crystal  system  functional  remark  result
hydroxylated m-HfO2(-111) slab with 2.3 singly coordinated and 2.3 bridge-bonded OH groups per nm² of surface  I atom (bonded to Hf, and to Hf of the surface; one of 3 alike) of intact adsorbed HfI4, 0.76 nm⁻² coverage  r2SCAN ΔSCF on r2SCAN+rVV10 geometries  not checked against measurements; at best metastable, as a reacted form is lower; a bond of the surface opens  I 3d5/2 binding energy minus that of I bonded to Hf in gaseous HfI4 -1.58 eV; initial-state contribution to the I 3d5/2 core-level shift relative to I bonded to Hf in gas-phase HfI4 -0.53 eV; final-state term of ΔBE(I 3d5/2) vs. gas-phase HfI4 (reference I bonded to Hf) -1.05 eV
bilayer of a-SiO2 on top of a-InGaZnO4  In atom (bonded to 5 O at 2.01 to 2.15 Å; 4.8 Å into the amorphous InGaZnO4 from the interface) in a stack  PBEsol ΔSCF on HSE06 geometries  atoms' shifts narrowly missed their lab check; one small model of the interface  In 3d chemical shift from the average binding energy in the bulk-like region of the amorphous InGaZnO4 -0.09 eV; initial-state shift ΔE_B of the In 3d level relative to its mean in the interior of the amorphous InGaZnO4 -0.10 eV; total minus initial-state In 3d core-level shift (both relative to the mean line inside the amorphous InGaZnO4) 0.01 eV
non-crystalline In–Ga–Zn oxide with [In]:[Ga]:[Zn] = 2:1:1  O atom (bonded to 1 In, 1 Ga and 1 Zn at 1.84 to 2.27 Å), defect-free, melt-quenched sample 1  LAK on r2SCAN geometries  such values missed their lab check; a learned potential made the glass  ¹⁷O quadrupolar coupling constant C_Q 3.56 MHz
elementary step RhCl(CO)2* → RhCl(CO)* + CO* on Si-terminated RhSi(011) in the MnP structure (b < a < c setting)  -  rev-vdW-DF2  it probably has a faster way to split; DFT didn't follow the whole path  d(Rh–C) at the transition state for the bond being cleaved 2.22 Å; abs(ν_imag) at the TS, rigid slab 72 1/cm; net Bader charge on the adsorbate in the activated complex -1.15 e; ZPE difference between transition state and initial state -0.02 eV